DFT results

Crystal  Case  Functional  Remark  Result
cubic Sc2O3  vacancy-vacancy pair (Vac_O–Vac_Sc), lowest-energy configuration for each charge state  DD-r²SCAN  not checked against measurements  lowest principal value of the elastic dipole (positive if it expands the crystal) (charge -3, Fermi level at the valence band top) 7.8 eV; middle principal value of the elastic dipole (positive if it expands the crystal) (charge -3, Fermi level at the valence band top) 8.1 eV; highest principal value of the elastic dipole (positive if it expands the crystal) (charge -3, Fermi level at the valence band top) 16.4 eV
gallium nitride (GaN)  Na-on-Ga substitution, charge 0, spin 1, about Cs symmetry, nucleus: Ga with 4 N at 1.93 to 1.96 Å, 1.96 Å from the atom with the most spin, mean of 2 alike  hybrid DFT (HSE06)  -  quadrupole coupling eQVzz/h of ⁶⁹Ga 16.3 MHz; field-gradient asymmetry η 0.17; net spin on the atom (in its Voronoi cell) -0.004 electrons; net s spin on the atom (in its PAW sphere) -0.005 electrons; net p spin on the atom (in its PAW sphere) -0.011 electrons; net d spin on the atom (in its PAW sphere) 0.010 electrons
CaF2-type NiSi2  Ti-on-Ni substitution  RPBE  not checked against measurements  relaxation volume 11.8 Å³; slope of the formation energy with tensile biaxial strain in the (001) plane -59 meV/%; slope of the formation energy with tensile strain under uniaxial stress along [100] -17 meV/%
vacancy-compensated Y-doped ZrO2 in the antipolar Pbca structure, 6.25% Y on cation sites, 1.56% V_O on O sites  polar-phase (001) in-plane lattice, ε_∥ = 0%, this phase in its lowest-energy epitaxial orientation, single quasirandom Zr30Y2O63 supercell  DFT (PBEsol)  not checked against measurements  shortest edge of the pseudocubic cell 5.048 Å; middle edge of the pseudocubic cell 5.066 Å; longest edge of the pseudocubic cell 5.265 Å